{"compound": "gaseous Al(NMe2)2", "system": "name: bis(dimethylamido)aluminium", "method": "ωB97X-D3(BJ)", "zero-point energy [eV]": 4.498}